Simulation summary

| formula | case | method | remark | quadrupole coupling C_Q of ⁶⁷Zn [MHz] | field-gradient asymmetry η |
|---|---|---|---|---|---|
| amorphous In-Ga-Zn oxide (In:Ga:Zn = 1:3:6) | Zn atom (with a share of the trapped electrons; neighbours O at 1.99, 2.13 and 2.15 Å; H at 2.20 Å; nearest metal Zn at 2.53 Å; 1.63 Å from the defect) at an O vacancy holding one H (charge -1; as H on metal; the missing O was bonded to 1 In, 1 Ga and 2 Zn; nearest metals Zn at 1.6 Å, Zn at 1.8 Å, Ga at 2.2 Å, In at 2.3 Å and Zn at 2.6 Å) | HSE06 on r2SCAN geometries | such values missed their lab check; a learned potential made the glass; it may ionize in a larger cell; metals trap two of the electrons, and in HSE06 such forms are almost never as stable as charge +1; the sign means little, as η is near 1 | 22.6 | 0.95 |